Calculated properties

At the r²SCAN level, an extra O atom in amorphous TaB2 (in one cell, at the highest saddle of the easiest endless path, with nearby atoms B 1.40, Ta 1.99, Ta 2.03 Å away) (remark: a learned potential made the glass; no mode is imaginary here, as the unstable one also moves the host) shows a frequency of the lowest of three localized O vibrations with the host held fixed of 56 cm⁻¹, a middle of the three O normal-mode frequencies in a rigid host of 636 cm⁻¹ and a highest of the three O vibrational frequencies with host atoms fixed of 771 cm⁻¹. At the rev-vdW-DF2 level, O absorbed interstitially just beneath the RuAl(110) surface with Al/Ru termination (least tightly bound of 4 adsorbed O per cell (5.3 per nm²), incorporated at its most favorable site up to 2.15 Å into the slab, with the others kept on the surface) shows a frequency ν of the softest of the three localized O modes with the host held fixed of 260 cm⁻¹, a second lowest of the three O normal-mode frequencies in a rigid host of 352 cm⁻¹ and a highest of the three vibrational frequencies of O (host atoms fixed) of 522 cm⁻¹. According to rev-vdW-DF2, the TS for inward diffusion of O at Ru(10-10) (the least strongly bound of 4.3 O/nm² adsorbed atoms (3 per cell), the others staying on the surface, on the path between its preferred site in the top 2.15 Å and its preferred site 2.15 to 4.3 Å below the surface) has a ν⊥(O) (lower of two modes perpendicular to the path, fixed host) of 617 cm⁻¹ and a higher of the two O vibrational frequencies perpendicular to the path (host atoms fixed) of 692 cm⁻¹.